Relaxed structures from a DFT study of Hf on Si's site near the interface of orthorhombic Hf0.5Zr0.5O2(100) on amorphous SiO2

They can include metastable forms and reference structures, such as a clean host or a free molecule. Learned potentials proposed many of the starting structures, and made any amorphous part.

A periodic cell (Hf26O174Si36Zr25, charge +2), relaxed in HSE06:
261
Lattice="11.3069 0 0 0.0483 11.343 0 0 0 25.8547" pbc="T T T"
O 8.36 5.785 0.005
O 11.048 10.293 0.047
O 10.783 5.355 0.08
O 2.731 5.943 0.116
O 9.733 7.801 0.079
O 6.735 1.058 0.19
O 4.676 7.758 0.239
O 9.296 1.938 0.32
O 7.163 8.778 0.293
O 2.349 10.755 0.302
O 4.863 4.211 0.434
Zr 2.382 1.772 0.952
Zr 9.072 4.101 1.082
Zr 0.038 8.602 1.134
Hf 1.246 4.89 1.2
Zr 4.569 5.925 1.282
Zr 6.837 10.709 1.302
Hf 10.45 0.605 1.429
Hf 5.864 2.813 1.359
Hf 3.609 9.495 1.352
Hf 8.152 7.387 1.486
O 8.773 10.741 1.745
O 4.222 1.601 1.8
O 10.908 3.618 1.81
O 1.911 8.388 1.767
O 6.476 6.282 1.935
O 0.913 1.059 2.468
O 7.663 3.348 2.451
O 1.976 3.356 2.477
O 3.048 5.54 2.548
O 9.898 7.946 2.541
O 5.34 10.096 2.486
O 8.813 5.629 2.606
O 11.051 10.2 2.639
O 6.462 1.045 2.747
O 4.132 7.904 2.748
O 0.613 6.223 2.76
O 5.253 4.054 3.013
O 7.486 8.679 2.997
O 3.018 10.725 2.98
O 9.763 1.604 3.121
Zr 4.644 0.553 3.687
Zr 0.192 2.811 3.665
Zr 6.997 5.12 3.707
Zr 2.391 7.329 3.659
Zr 9.288 9.696 3.716
Hf 3.421 4.062 4.036
Hf 10.259 6.337 4.018
Hf 5.658 8.583 4.044
Hf 1.23 10.891 3.997
Hf 7.937 1.801 4.055
O 1.257 8.803 4.447
O 3.505 2.001 4.464
O 10.339 4.271 4.483
O 5.817 6.537 4.519
O 8.09 11.093 4.526
O 0.495 1.275 5.035
O 9.56 8.102 5.05
O 7.28 3.562 5.069
O 2.762 5.809 5.059
O 5.049 10.35 5.052
O 1.671 3.542 5.231
O 8.473 5.831 5.219
O 10.736 10.377 5.243
O 6.166 1.29 5.322
O 3.935 8.078 5.296
O 0.237 6.552 5.621
O 9.177 2.039 5.742
O 4.673 4.262 5.703
O 6.952 8.824 5.691
O 2.488 11.099 5.672
Zr 2.3 1.801 6.312
Zr 9.089 4.091 6.323
Zr 4.564 6.347 6.325
Zr 0.067 8.634 6.284
Zr 6.849 10.892 6.319
Hf 10.35 0.634 6.635
Hf 8.11 7.429 6.622
Hf 3.64 9.691 6.638
Hf 5.84 2.888 6.69
Hf 1.345 5.133 6.656
O 10.932 4.006 7.147
O 6.418 6.243 7.113
O 1.907 8.585 7.11
O 4.125 1.754 7.186
O 8.674 10.841 7.166
O 0.822 1.132 7.581
O 9.9 7.953 7.621
O 7.621 3.443 7.715
O 3.117 5.672 7.662
O 5.407 10.238 7.666
O 8.76 5.7 7.84
O 11.023 10.224 7.813
O 1.97 3.405 7.931
O 4.255 7.989 7.871
O 6.517 1.169 7.964
O 0.739 6.291 8.296
O 7.522 8.576 8.316
O 9.771 1.772 8.396
O 5.231 3.978 8.401
O 3.063 10.845 8.351
Zr 6.934 5.225 8.935
Zr 2.492 7.437 8.889
Zr 9.217 9.74 8.9
Zr 4.751 0.643 8.981
Zr 0.174 2.892 8.964
Hf 10.209 6.42 9.19
Hf 1.219 10.829 9.15
Hf 5.699 8.71 9.307
Hf 7.934 1.933 9.363
Hf 3.415 4.031 9.372
O 1.21 8.777 9.631
O 5.705 6.62 9.672
O 10.312 4.364 9.809
O 3.544 1.976 9.99
O 8.307 11.288 9.952
O 0.647 1.23 10.08
O 2.728 5.836 10.237
O 9.605 8.163 10.217
O 10.719 10.388 10.349
O 5.155 10.476 10.254
O 7.304 3.712 10.4
O 8.417 5.979 10.401
O 3.894 8.206 10.527
O 6.198 1.456 10.616
O 1.62 3.549 10.629
O 7.035 8.977 10.921
O 4.669 4.324 11.028
O 11.328 6.565 10.989
O 9.17 2.223 11.121
O 2.266 10.854 11.101
Zr 4.448 6.418 11.446
Zr 0.135 8.676 11.442
Zr 2.183 1.544 11.524
Zr 9.032 4.291 11.504
Hf 9.989 0.418 11.661
Zr 6.735 10.972 11.695
Hf 8.236 7.574 11.841
Hf 1.23 5.282 11.862
Hf 5.892 3.055 12.117
O 6.376 6.417 12.135
O 1.828 8.249 12.26
Hf 3.355 9.518 12.328
O 10.872 4.009 12.48
O 0.286 1.494 12.554
O 8.456 11.139 12.578
O 3.007 5.829 12.828
O 9.902 8.198 12.866
O 10.973 10.339 12.918
O 3.469 0.98 12.967
O 8.767 5.82 12.989
O 6.073 1.28 13.127
O 5.179 10.402 13.086
O 7.439 3.836 13.203
O 4.61 7.775 13.158
O 1.875 3.27 13.305
Si 0.26 2.871 13.381
O 4.513 3.436 13.546
O 7.285 8.317 13.51
Si 6.098 7.274 13.556
Si 4.794 0.509 13.796
O 0.805 5.866 13.767
Si 10.349 9.294 14.008
Si 7.787 5.176 14.141
O 2.709 9.87 14.172
Si 2.279 6.14 14.328
Si 3.166 3.519 14.398
O 6.463 6.051 14.588
O 10.881 2.61 14.761
O 0.319 8.733 14.799
O 9.211 9.617 15.101
O 2.897 4.903 15.171
O 2.538 7.46 15.192
Si 1.879 8.946 15.192
O 4.78 0.655 15.416
O 2.935 2.369 15.501
O 8.636 4.978 15.487
O 0.31 0.252 15.896
Si 11.022 1.73 16.111
Si 4.166 1.827 16.393
O 9.5 7.35 16.385
O 9.514 1.571 16.637
O 5.184 3.094 16.557
Si 9.228 8.938 16.588
Si 9.409 5.769 16.689
O 1.784 9.584 16.695
O 10.828 5.032 16.916
O 0.611 2.639 17.089
Si 0.522 10.51 17.116
O 7.826 9.153 17.402
O 10.459 9.659 17.364
O 7.589 3.073 17.506
Si 6.098 3.563 17.81
O 3.71 1.407 17.898
Si 11.249 3.837 17.937
Si 8.842 2.199 17.959
O 6.142 5.155 18.142
O 8.694 5.574 18.11
O 0.698 0.081 18.443
O 9.961 3.143 18.675
O 8.316 0.97 18.838
Si 7.202 8.919 18.894
O 1.04 4.387 18.956
Si 7.386 5.809 18.992
O 5.552 2.771 19.107
O 5.615 9.125 19.193
O 7.383 7.377 19.299
Si 4.25 1.858 19.377
O 1.671 6.944 19.49
O 0.697 9.35 19.838
O 7.968 9.915 19.907
Si 0.4 10.922 19.942
Si 8.585 0.022 20.1
Si 1.305 5.482 20.086
O 4.679 0.548 20.194
O 3.255 8.938 20.261
O 3.288 2.66 20.426
O 7.462 5.062 20.418
Si 1.783 8.302 20.372
O 10.19 11.165 20.356
Si 4.823 8.881 20.593
O 2.549 5.056 21.018
O 1.194 0.346 21.075
O 11.325 5.618 21.063
O 5.049 4.389 21.275
O 7.998 0.796 21.368
O 5.161 7.49 21.374
Si 3.543 3.892 21.473
Si 6.579 4.625 21.688
O 5.228 9.977 21.722
Si 4.728 0.174 21.768
O 1.345 8.046 21.906
O 7.245 3.268 22.245
O 3.32 0.316 22.509
Si 7.253 1.677 22.451
Si 1.741 0.569 22.558
O 5.749 1.118 22.591
Hf 0.229 6.653 22.669
O 6.517 5.799 22.822
Si 5.438 7.003 22.885
O 3.375 3.601 23.075
O 1.409 2.041 23.171
O 4.076 6.544 23.649
O 9.795 6.484 23.61
O 1.148 10.866 23.645
O 1.571 5.714 23.685
O 8.098 1.454 23.826
O 6.031 8.205 23.824
Si 2.483 2.792 24.16
Si 2.693 6.554 24.464
O 2.179 8.125 24.729
O 3.293 1.692 25.021
O 0.79 7.903 25.081
Si 9.734 6.363 25.176
Si 1.036 11.044 25.223
Si 7.914 1.922 25.322
Si 5.75 8.693 25.313
O 1.822 3.5 25.552
O 7.402 3.402 25.72
O 0.571 1.177 25.785
O 5.157 10.144 25.754

A periodic cell (Hf26O174Si36Zr25, charge +2), relaxed in HSE06:
261
Lattice="11.3069 0 0 0.0483 11.343 0 0 0 25.8547" pbc="T T T"
O 10.84 5.321 0.016
O 2.724 6.03 0.132
O 9.882 7.757 0.131
O 10.937 10.261 0.126
O 6.751 1.056 0.204
O 4.803 7.697 0.244
O 9.312 1.949 0.311
O 7.257 8.782 0.276
O 4.856 4.208 0.42
O 2.41 10.802 0.359
Zr 2.361 1.683 0.882
Zr 9.073 4.095 1.086
Hf 1.266 4.859 1.207
Zr 4.593 5.898 1.313
Zr 0.049 8.64 1.285
Hf 3.637 9.446 1.304
Zr 6.855 10.705 1.319
Hf 10.469 0.596 1.392
Hf 5.845 2.8 1.352
Hf 8.181 7.378 1.494
O 4.212 1.584 1.786
O 10.908 3.631 1.81
O 1.928 8.378 1.815
O 8.772 10.751 1.793
O 6.514 6.263 1.938
O 7.651 3.345 2.443
O 0.899 1.041 2.471
O 1.969 3.325 2.478
O 3.024 5.52 2.545
O 5.337 10.076 2.471
O 8.837 5.615 2.604
O 9.87 7.952 2.596
O 0.594 6.249 2.734
O 4.153 7.863 2.737
O 11.046 10.189 2.678
O 6.452 1.037 2.754
O 5.24 4.077 2.99
O 7.476 8.676 2.992
O 3.024 10.69 2.99
O 9.759 1.617 3.116
Zr 4.622 0.533 3.67
Zr 0.187 2.791 3.659
Zr 7.007 5.115 3.709
Zr 2.407 7.325 3.673
Zr 9.266 9.7 3.753
Hf 7.938 1.799 4.05
Hf 3.407 4.043 4.028
Hf 10.268 6.326 4.035
Hf 5.658 8.578 4.043
Hf 1.247 10.887 4.008
O 3.503 1.987 4.465
O 10.35 4.268 4.491
O 5.822 6.53 4.519
O 1.253 8.795 4.456
O 8.08 11.099 4.542
O 0.499 1.268 5.042
O 7.283 3.556 5.064
O 2.764 5.793 5.059
O 9.56 8.097 5.078
O 5.051 10.342 5.052
O 1.672 3.533 5.239
O 8.474 5.825 5.22
O 6.165 1.289 5.334
O 3.929 8.068 5.29
O 10.733 10.374 5.257
O 0.246 6.548 5.627
O 9.179 2.037 5.744
O 4.674 4.251 5.696
O 6.958 8.823 5.687
O 2.492 11.094 5.681
Zr 2.3 1.798 6.319
Zr 9.091 4.084 6.325
Zr 4.565 6.333 6.322
Zr 0.065 8.633 6.294
Zr 6.842 10.896 6.325
Hf 10.349 0.634 6.641
Hf 8.111 7.428 6.629
Hf 3.643 9.685 6.642
Hf 5.838 2.883 6.69
Hf 1.347 5.125 6.661
O 6.416 6.239 7.114
O 1.908 8.584 7.116
O 4.124 1.753 7.194
O 10.931 4.003 7.153
O 8.671 10.842 7.175
O 0.821 1.13 7.585
O 9.901 7.952 7.635
O 7.619 3.44 7.716
O 3.118 5.668 7.664
O 5.404 10.235 7.671
O 8.759 5.698 7.844
O 11.022 10.223 7.821
O 1.969 3.403 7.939
O 4.256 7.985 7.871
O 6.514 1.167 7.976
O 0.74 6.289 8.3
O 7.519 8.575 8.319
O 9.769 1.773 8.402
O 5.229 3.98 8.404
O 3.064 10.842 8.355
Zr 6.93 5.224 8.937
Zr 2.491 7.437 8.89
Zr 9.215 9.742 8.906
Zr 4.747 0.643 8.988
Zr 0.17 2.894 8.97
Hf 10.208 6.421 9.194
Hf 1.22 10.829 9.154
Hf 5.697 8.71 9.311
Hf 7.931 1.935 9.37
Hf 3.414 4.032 9.377
O 1.21 8.778 9.638
O 5.704 6.621 9.678
O 10.306 4.366 9.81
O 3.546 1.979 9.995
O 8.313 11.293 9.965
O 0.654 1.232 10.078
O 2.727 5.839 10.242
O 9.602 8.166 10.224
O 5.156 10.477 10.258
O 7.298 3.714 10.404
O 8.413 5.982 10.406
O 10.719 10.391 10.353
O 3.892 8.207 10.532
O 6.198 1.457 10.629
O 1.621 3.554 10.638
O 7.034 8.982 10.925
O 4.666 4.328 11.033
O 11.326 6.571 10.991
O 9.167 2.23 11.128
O 2.27 10.856 11.107
Zr 0.129 8.68 11.446
Zr 2.183 1.546 11.527
Zr 9.025 4.297 11.508
Zr 4.444 6.421 11.451
Hf 9.977 0.42 11.662
Zr 6.726 10.975 11.706
Hf 8.231 7.577 11.845
Hf 1.231 5.292 11.866
Hf 5.886 3.06 12.127
O 6.372 6.423 12.142
O 1.82 8.252 12.27
Hf 3.347 9.517 12.34
O 0.287 1.5 12.541
O 10.873 4.024 12.465
O 8.447 11.146 12.588
O 3.002 5.845 12.838
O 9.895 8.203 12.869
O 10.964 10.346 12.92
O 3.462 0.998 12.981
O 8.763 5.825 13
O 6.064 1.288 13.142
O 5.167 10.411 13.095
O 7.431 3.843 13.211
O 4.604 7.783 13.165
O 1.859 3.283 13.325
Si 0.246 2.879 13.365
O 7.279 8.327 13.512
O 4.505 3.456 13.552
Si 6.093 7.282 13.561
Si 4.784 0.517 13.808
O 0.797 5.882 13.77
Si 10.334 9.304 14.009
Si 7.78 5.181 14.15
O 2.692 9.883 14.18
Si 2.267 6.163 14.336
Si 3.159 3.54 14.405
O 6.458 6.061 14.596
O 10.8 2.608 14.71
O 0.298 8.746 14.811
O 9.185 9.624 15.091
O 2.889 4.926 15.179
O 2.514 7.483 15.209
Si 1.856 8.973 15.205
O 4.768 0.658 15.43
O 2.945 2.395 15.514
O 8.621 4.983 15.504
O 0.253 0.261 15.853
Si 10.974 1.742 16.063
Si 4.165 1.837 16.405
O 9.461 7.365 16.401
O 9.48 1.6 16.628
O 5.209 3.082 16.581
Si 9.193 8.957 16.582
Si 9.392 5.782 16.701
O 1.747 9.637 16.7
O 10.826 5.072 16.917
O 0.6 2.666 16.993
Si 0.469 10.554 17.106
O 7.788 9.178 17.391
O 10.418 9.685 17.359
O 7.597 3.076 17.593
Si 6.097 3.557 17.848
O 3.685 1.43 17.908
Si 11.277 3.847 17.886
Si 8.872 2.208 17.987
O 8.69 5.57 18.129
O 6.133 5.153 18.17
O 0.578 0.2 18.401
O 10.014 3.154 18.665
O 8.402 0.964 18.873
O 1.119 4.368 18.874
Si 7.179 8.928 18.885
Si 7.379 5.815 19.006
O 5.53 2.771 19.139
O 5.592 9.123 19.196
O 7.382 7.389 19.283
Si 4.217 1.871 19.393
O 1.605 6.947 19.43
O 0.822 9.442 19.623
O 7.943 9.916 19.907
Si 0.405 10.969 19.902
Si 1.325 5.462 20.013
Si 8.659 11.337 20.126
O 4.628 0.549 20.199
Si 1.745 8.322 20.277
O 3.259 8.837 20.314
O 3.259 2.687 20.441
O 7.453 5.095 20.45
O 10.202 11.055 20.408
Si 4.831 8.859 20.608
O 1.198 0.371 21.049
O 2.573 5.123 20.976
O 0.029 5.502 20.992
O 5.042 4.38 21.295
O 8.019 0.776 21.387
O 5.236 7.481 21.377
Si 3.522 3.929 21.472
Si 6.571 4.617 21.707
O 5.197 9.974 21.728
Si 4.7 0.172 21.772
O 1.115 8.15 21.762
O 7.249 3.254 22.23
O 3.3 0.331 22.516
Si 7.253 1.663 22.451
Hf 0.126 6.678 22.506
Si 1.713 0.577 22.559
O 5.744 1.111 22.574
O 6.491 5.762 22.869
Si 5.462 7.01 22.9
O 3.28 3.71 23.075
O 1.396 2.059 23.151
O 4.051 6.648 23.639
O 9.801 6.567 23.612
O 1.125 10.868 23.613
O 8.088 1.449 23.831
O 1.46 6.217 23.806
O 6.107 8.197 23.816
Si 2.461 2.808 24.146
Si 2.74 6.8 24.557
O 3.329 1.738 24.982
O 2.574 8.445 24.991
O 1.203 8.834 25.143
Si 9.791 6.354 25.177
Si 1.054 10.755 25.221
Si 7.92 1.925 25.326
Si 5.838 8.669 25.313
O 1.786 3.495 25.534
O 7.403 3.405 25.717
O 5.213 10.106 25.744
O 0.606 1.008 25.753
O 8.404 5.8 25.851

A periodic cell (Hf26O174Si36Zr25, charge +1, net moment 1 μB), relaxed in HSE06:
261
Lattice="11.3069 0 0 0.0483 11.343 0 0 0 25.8547" pbc="T T T"
O 0.152 9.495 0.015
O 0.484 0.677 0.101
O 9.66 7.359 0.115
O 6.689 1.061 0.209
O 5.086 7.626 0.197
O 7.4 8.97 0.179
O 2.602 10.8 0.24
O 9.292 1.847 0.294
O 0.726 6.187 0.333
O 4.95 4.175 0.374
Hf 1.632 4.537 0.863
Hf 3.653 9.087 0.86
Zr 9.167 3.914 1.168
Zr 0.107 7.837 1.187
Zr 4.663 5.862 1.286
Zr 6.711 10.663 1.308
Zr 2.34 1.228 1.368
Hf 5.882 2.796 1.374
Hf 8.043 7.417 1.427
Hf 10.31 0.533 1.53
O 11.091 3.747 1.664
O 4.264 1.61 1.787
O 1.955 8.492 1.833
O 8.676 10.796 1.8
O 6.497 6.289 2.099
O 2.933 5.502 2.389
O 5.097 10.104 2.376
O 7.564 3.354 2.51
O 8.855 5.575 2.49
O 9.753 7.949 2.54
O 0.693 1.118 2.572
O 2.045 3.199 2.58
O 4.185 7.764 2.613
O 6.438 1.014 2.792
O 10.918 10.284 2.777
O 7.341 8.84 2.872
O 9.673 1.873 2.998
O 5.187 4.162 2.97
O 0.578 6.584 2.985
O 2.83 11.197 2.978
Zr 2.379 7.405 3.607
Zr 4.601 0.581 3.694
Zr 0.206 2.897 3.653
Zr 6.992 5.135 3.718
Zr 9.21 9.693 3.704
Hf 3.385 4.103 4.004
Hf 10.194 6.388 4.025
Hf 5.577 8.599 3.961
Hf 7.887 1.833 4.08
Hf 1.122 10.918 4.074
O 10.32 4.325 4.463
O 1.313 8.893 4.532
O 3.584 2.089 4.557
O 5.81 6.582 4.557
O 8.132 11.159 4.568
O 2.743 5.845 5.01
O 5.022 10.361 5.005
O 0.44 1.343 5.069
O 7.243 3.568 5.104
O 9.525 8.125 5.065
O 1.641 3.587 5.242
O 8.416 5.848 5.215
O 3.902 8.122 5.245
O 10.699 10.39 5.337
O 6.158 1.296 5.371
O 6.955 8.863 5.622
O 9.174 2.08 5.743
O 4.666 4.316 5.713
O 0.151 6.578 5.701
O 2.474 11.168 5.712
Zr 2.289 1.853 6.319
Zr 9.072 4.114 6.326
Zr 4.551 6.379 6.288
Zr 0.048 8.647 6.311
Zr 6.845 10.892 6.307
Hf 1.316 5.18 6.645
Hf 8.072 7.465 6.615
Hf 3.606 9.72 6.622
Hf 10.327 0.67 6.66
Hf 5.807 2.917 6.694
O 6.398 6.285 7.135
O 1.894 8.612 7.137
O 4.093 1.806 7.238
O 10.911 4.03 7.16
O 8.645 10.892 7.206
O 0.81 1.164 7.618
O 3.089 5.714 7.641
O 9.86 7.99 7.642
O 5.373 10.273 7.643
O 7.603 3.471 7.724
O 8.749 5.726 7.839
O 1.951 3.443 7.944
O 4.246 8.018 7.856
O 11 10.253 7.859
O 6.487 1.204 7.998
O 0.728 6.321 8.322
O 7.489 8.628 8.291
O 9.752 1.808 8.418
O 5.22 4.019 8.417
O 3.046 10.857 8.371
Zr 6.929 5.25 8.933
Zr 2.488 7.455 8.883
Zr 9.2 9.769 8.915
Zr 4.726 0.663 8.985
Zr 0.167 2.914 8.972
Hf 10.195 6.445 9.191
Hf 1.202 10.861 9.166
Hf 5.683 8.734 9.294
Hf 7.911 1.955 9.368
Hf 3.408 4.048 9.371
O 1.209 8.805 9.643
O 5.703 6.65 9.683
O 10.316 4.386 9.833
O 3.519 1.998 10.005
O 8.281 11.313 9.966
O 0.605 1.253 10.132
O 2.732 5.848 10.238
O 9.604 8.182 10.227
O 5.151 10.489 10.256
O 7.305 3.735 10.414
O 8.415 5.998 10.404
O 10.702 10.407 10.377
O 3.891 8.22 10.525
O 6.184 1.48 10.638
O 1.599 3.569 10.639
O 7.042 8.991 10.912
O 4.668 4.332 11.042
O 11.32 6.579 11.006
O 9.162 2.24 11.146
O 2.258 10.885 11.113
Zr 4.461 6.427 11.444
Zr 0.144 8.692 11.442
Zr 2.167 1.58 11.542
Zr 9.045 4.302 11.511
Hf 10.012 0.45 11.69
Zr 6.757 10.991 11.684
Hf 8.248 7.595 11.842
Hf 1.225 5.292 11.87
Hf 5.909 3.071 12.125
O 6.393 6.42 12.142
O 1.84 8.265 12.258
Hf 3.371 9.535 12.282
O 0.275 1.519 12.641
O 10.863 4.01 12.56
O 8.475 11.143 12.587
O 3.015 5.831 12.82
O 9.919 8.219 12.88
O 11.013 10.357 12.933
O 3.487 1.018 12.953
O 8.787 5.846 12.985
O 6.094 1.29 13.142
O 5.185 10.416 13.057
O 7.465 3.852 13.218
O 4.628 7.777 13.152
O 1.911 3.297 13.28
Si 0.298 2.9 13.463
O 7.296 8.335 13.511
O 4.548 3.452 13.57
Si 6.116 7.282 13.557
Si 4.801 0.515 13.776
O 0.824 5.878 13.784
Si 10.406 9.302 14.015
Si 7.822 5.195 14.144
O 2.751 9.889 14.141
Si 2.307 6.142 14.321
Si 3.188 3.528 14.393
O 6.502 6.07 14.601
O 0.382 8.74 14.796
O 11.138 2.682 14.942
O 9.308 9.631 15.142
O 2.918 4.908 15.173
O 2.603 7.463 15.164
Si 1.949 8.948 15.16
O 4.757 0.636 15.398
O 2.913 2.372 15.484
O 8.706 4.998 15.471
O 0.487 0.331 16.12
Si 11.18 1.805 16.302
Si 4.141 1.805 16.368
O 9.61 7.342 16.423
O 5.168 3.062 16.528
Si 9.369 8.938 16.619
O 9.63 1.629 16.709
Si 9.456 5.761 16.704
O 1.908 9.547 16.674
O 10.846 4.999 17.013
Si 0.697 10.467 17.212
O 0.663 2.685 17.403
O 7.968 9.181 17.407
O 10.612 9.634 17.406
O 7.565 3.014 17.487
Si 6.077 3.525 17.784
O 3.669 1.387 17.865
Si 8.835 2.191 17.994
O 6.114 5.125 18.08
O 8.664 5.546 18.077
Si 11.192 3.894 18.162
O 1.05 11.16 18.627
O 8.303 0.932 18.835
O 9.867 3.166 18.794
Si 7.346 5.789 18.94
Si 7.294 8.924 18.865
O 5.504 2.744 19.079
O 5.712 9.221 19.067
O 7.379 7.361 19.214
Si 4.191 1.841 19.348
O 0.798 4.562 19.28
O 3.332 8.626 19.893
O 8.071 9.866 19.926
Si 0.524 10.867 20.123
Si 8.714 11.332 20.086
O 4.578 0.528 20.177
O 10.287 11.202 20.242
O 7.385 5.003 20.344
O 3.217 2.638 20.383
O 1.257 6.932 20.375
Si 4.86 8.826 20.396
O 0.795 9.335 20.454
Si 1.153 5.351 20.632
Si 1.987 8.311 20.758
O 2.643 5.015 21.131
O 1.235 0.418 21.218
O 5.408 7.49 21.151
O 8.135 0.743 21.391
O 5.071 4.142 21.396
Si 3.534 3.763 21.528
O 5.08 9.907 21.597
Si 4.704 0.124 21.737
Si 6.596 4.537 21.665
O 0.097 4.933 21.777
O 7.35 3.213 22.199
O 2.51 8.539 22.272
Si 7.314 1.619 22.422
O 5.813 1.034 22.482
O 3.391 0.33 22.642
Si 1.788 0.409 22.715
O 6.533 5.755 22.734
Si 5.567 7.058 22.705
O 3.222 3.396 23.093
O 4.107 6.782 23.329
O 1.32 1.767 23.444
O 9.528 6.562 23.463
Hf 11.256 5.53 23.614
O 1.418 6.72 23.581
Si 2.736 7.627 23.599
O 6.251 8.219 23.645
O 1.244 10.619 23.711
O 8.064 1.41 23.844
Si 2.083 2.972 24.161
O 0.974 4.07 24.599
Si 8.948 6.3 24.916
O 2.842 8.46 24.974
Si 6.043 8.628 25.17
Si 7.887 1.897 25.335
O 9.683 4.853 25.285
Si 1.128 10.623 25.314
O 7.491 6.345 25.555
O 5.294 10.033 25.579
O 2.539 2.685 25.722
O 3.157 5.521 25.657
O 7.426 3.379 25.779
